Simulation summary

low-density non-crystalline InGaZnO4 (mass density 4.75 g/cm³), Ga atom (neighbours O at 1.81, 1.86, 1.86 and 1.88 Å; nearest metal Ga at 3.12 Å), quenched sample no. 1, free of defects; r2SCAN ΔSCF (remark: not checked against measurements; a learned potential made the glass); ΔBE(Ga 2p) relative to the Ga mean in the defect-free film 0.00 eV
dried a-SiO2 with strained, exposed Si atoms and 1.4 free OH groups per nm², surface O atom (bonded to H and Si; donating an H bond to O; 0.8 Å below the adsorbate-free surface's top heavy atom) beside reacted MeSO3H (split into CH3O3S (on Si) and H (on O)), adsorbed at a surface density of 0.69 × 10¹⁴ per cm²; PBEsol ΔSCF on r2SCAN+rVV10 geometries (remark: its lab check passed, but had no case like this; one small patch, and a learned potential made the glass; the surface is metastable, as it has a lower form; other products may be lower); O 1s binding energy (referenced to the vacuum level of the adsorbate-free surface, calibrated to one measured line) 538.10 eV; oxygen 1s core-electron binding energy shift (ΔCEBE) from the same level in the substrate -0.08 eV